Computed values

* bare Ru(0001), surface Ru atom (bonded to H and 9 Ru, and to Al of the adsorbate; level with the adsorbate-free surface's top heavy atom; one of 3 alike) beside intact adsorbed AlH3(NMe3), coverage 0.99 per nm²: RPBE ΔSCF on r2SCAN+rVV10 geometries (remark: its lab check passed, but had no case like this) core-level Ru 3d5/2 binding energy (from the Fermi level, calibrated to one measured line) 279.75 eV, core-level Ru 3d5/2 binding-energy shift (relative to the substrate's own line) -0.24 eV